DFT results

GaInMg2Ba in I4mm was studied in AM05, where its N(E) within ~0.2 eV of EF equals 0.500 states/eV per atom. Within r2SCAN, barium orthogermanate in I4/mmm (+2% uniaxial strain along [001], other dimensions held) is found to have a theoretical band gap of 3.00 eV. CoSi in Pnma (+1.2% biaxial strain in the (001) plane) was studied in r2SCAN, where its average volume per atom equals 11.5 Å³/atom. Within HSE06, Zr2Te in P63/mmc is found to have a theoretical band gap of 0.00 eV.